Relaxed structures from a DFT study of the etch step (*Ge)GeCl3 + *Ge-Cl → *Ge-*Ge + GeCl4(g), where the two that stay were already bonded before the step (GeCl4 leaving, with a neighbour's Cl; once the site has reacted with 2 HCl) on Ge(111), with one Cl on each top Ge atom

They can include metastable forms and reference structures, such as a clean host or a free molecule. Learned potentials proposed many of the starting structures, and made any amorphous part.

A slab (Cl7Ge53H11), relaxed in r2SCAN+rVV10 with the first 27 atoms held:
71
Lattice="11.9997 0 0 -5.9999 10.3921 0 0 0 27.5" pbc="T T F"
H 0 0 6
H 4 0 6
H 8 0 6
H -2 3.464 6
H 2 3.464 6
H 6 3.464 6
H -4 6.928 6
H 0 6.928 6
H 4 6.928 6
Ge 0 0 7.541
Ge 4 0 7.541
Ge 8 0 7.541
Ge -2 3.464 7.541
Ge 2 3.464 7.541
Ge 6 3.464 7.541
Ge -4 6.928 7.541
Ge 0 6.928 7.541
Ge 4 6.928 7.541
Ge 0 2.309 8.357
Ge 4 2.309 8.357
Ge 8 2.309 8.357
Ge -2 5.773 8.357
Ge 2 5.773 8.357
Ge 6 5.773 8.357
Ge -4 9.237 8.357
Ge 0 9.237 8.357
Ge 4 9.237 8.357
Ge 0.001 2.316 10.791
Ge 4.011 2.312 10.789
Ge 8.007 2.316 10.8
Ge -2.005 5.777 10.79
Ge 2.004 5.77 10.794
Ge 6.024 5.754 10.785
Ge -0.007 9.23 10.801
Ge 4.003 9.23 10.813
Ge -3.99 9.251 10.786
Ge 10.008 1.149 11.613
Ge 2.006 1.171 11.614
Ge 6.009 1.151 11.611
Ge -0.001 4.625 11.61
Ge 4.015 4.622 11.6
Ge 8.017 4.62 11.646
Ge -2.021 8.08 11.632
Ge 1.994 8.074 11.625
Ge 6.015 8.053 11.624
Ge 4.097 4.592 14.033
Ge 6.546 8.073 14.013
Ge 6.003 1.149 14.057
Ge 10.016 1.113 14.059
Ge 2.017 1.242 14.061
Ge -0.025 4.638 14.057
Ge 8.038 4.733 14.095
Ge -2.259 8.079 14.078
Ge 1.856 8.12 14.062
H 4.251 6.04 14.535
H 3.042 7.379 14.693
Ge 3.98 0.009 14.819
Ge 7.987 0.004 14.837
Ge 9.99 3.438 14.812
Ge 6.082 3.451 14.799
Ge 2.028 3.574 14.836
Ge -0.172 6.96 14.805
Ge -5.948 10.351 14.796
Ge 8.004 6.815 15.526
Cl -1.995 3.46 16.977
Cl 6.027 3.521 16.966
Cl 2.037 3.553 16.992
Cl -0.126 6.941 16.967
Cl -5.94 10.299 16.96
Cl -2.017 10.387 16.98
Cl 2.009 10.37 16.995

A slab (Cl7Ge53H11), relaxed in r2SCAN+rVV10 with the first 27 atoms held:
71
Lattice="11.9997 0 0 -5.9999 10.3921 0 0 0 27.5" pbc="T T F"
H 0 0 6
H 4 0 6
H 8 0 6
H -2 3.464 6
H 2 3.464 6
H 6 3.464 6
H -4 6.928 6
H 0 6.928 6
H 4 6.928 6
Ge 0 0 7.541
Ge 4 0 7.541
Ge 8 0 7.541
Ge -2 3.464 7.541
Ge 2 3.464 7.541
Ge 6 3.464 7.541
Ge -4 6.928 7.541
Ge 0 6.928 7.541
Ge 4 6.928 7.541
Ge 0 2.309 8.358
Ge 4 2.309 8.358
Ge 8 2.309 8.358
Ge -2 5.773 8.358
Ge 2 5.773 8.358
Ge 6 5.773 8.358
Ge -4 9.237 8.358
Ge 0 9.237 8.358
Ge 4 9.237 8.358
Ge 0.002 2.301 10.789
Ge 4.014 2.335 10.797
Ge 7.98 2.325 10.786
Ge -2.003 5.766 10.793
Ge 2.001 5.769 10.795
Ge 6.002 5.804 10.817
Ge -4.004 9.223 10.796
Ge 0.001 9.231 10.787
Ge 4.003 9.226 10.787
Ge 2.015 1.145 11.585
Ge 6 1.147 11.611
Ge 9.984 1.151 11.564
Ge 0.003 4.609 11.605
Ge 4.005 4.638 11.646
Ge 7.996 4.62 11.628
Ge -1.993 8.075 11.608
Ge 1.999 8.078 11.602
Ge 5.992 8.125 11.705
Ge 10.033 1.107 14.019
Ge 1.941 8.084 14.036
Ge 2.013 1.064 14.057
Ge 6.025 1.138 14.06
Ge 3.985 4.461 14.089
Ge 0.014 4.583 14.05
Ge 8.023 4.614 14.077
Ge -2.004 8.022 14.051
Ge 5.664 7.746 14.206
Ge 6.019 10.121 14.32
H 3.226 7.454 14.585
Ge 1.964 3.355 14.835
Ge 6.036 3.423 14.84
Ge 10.023 3.42 14.812
H 3.931 5.83 14.76
Ge -0.005 6.889 14.834
Ge 7.94 6.959 14.778
Ge -1.958 10.328 14.819
Ge 2.016 10.367 14.794
Cl 1.965 3.361 16.994
Cl 6.016 3.437 16.999
Cl 10.041 3.366 16.969
Cl 0.046 6.891 16.991
Cl -3.986 6.953 16.952
Cl -1.991 10.369 16.978
Cl 2.09 10.352 16.956

A slab (Cl7Ge53H11), relaxed in r2SCAN+rVV10 with the first 27 atoms held:
71
Lattice="11.9997 0 0 -5.9999 10.3921 0 0 0 27.5" pbc="T T F"
H 0 0 6
H 4 0 6
H 8 0 6
H -2 3.464 6
H 2 3.464 6
H 6 3.464 6
H -4 6.928 6
H 0 6.928 6
H 4 6.928 6
Ge 0 0 7.541
Ge 4 0 7.541
Ge 8 0 7.541
Ge -2 3.464 7.541
Ge 2 3.464 7.541
Ge 6 3.464 7.541
Ge -4 6.928 7.541
Ge 0 6.928 7.541
Ge 4 6.928 7.541
Ge 0 2.309 8.357
Ge 4 2.309 8.357
Ge 8 2.309 8.357
Ge -2 5.773 8.357
Ge 2 5.773 8.357
Ge 6 5.773 8.357
Ge -4 9.237 8.357
Ge 0 9.237 8.357
Ge 4 9.237 8.357
Ge -0.004 2.307 10.792
Ge 3.997 2.318 10.789
Ge 8.006 2.277 10.784
Ge -2.003 5.772 10.79
Ge 2 5.779 10.794
Ge 5.999 5.78 10.788
Ge -4.013 9.235 10.797
Ge 0.02 9.235 10.797
Ge 4.031 9.22 10.812
Ge 10.005 1.143 11.625
Ge 2.002 1.156 11.605
Ge 5.994 1.156 11.612
Ge 0.001 4.62 11.604
Ge 4 4.624 11.608
Ge 7.995 4.594 11.559
Ge -2.002 8.088 11.601
Ge 2.019 8.083 11.632
Ge 6.035 8.048 11.708
Ge 1.942 1.129 14.048
Ge 3.96 4.541 14.043
Ge 7.996 4.676 14.009
Ge 5.998 1.204 14.061
Ge 10.015 1.175 14.075
Ge 0.001 4.631 14.051
Ge -2.002 8.124 14.08
Ge 1.905 8.166 14.075
Ge 5.595 7.924 14.205
Ge 7.841 7.08 14.32
H 3.957 5.945 14.64
H 3.143 7.513 14.697
Ge 3.985 0.055 14.825
Ge 7.981 0.065 14.833
Ge 1.966 3.42 14.832
Ge -2.01 3.503 14.81
Ge 6 3.51 14.8
Ge -0.03 6.931 14.845
Ge 5.984 10.291 14.788
Cl 4.001 0.004 16.983
Cl 7.995 0.018 16.993
Cl 2.002 3.475 16.988
Cl 9.951 3.538 16.968
Cl 6.028 3.566 16.961
Cl -0.03 6.923 17.003
Cl -5.967 10.369 16.96
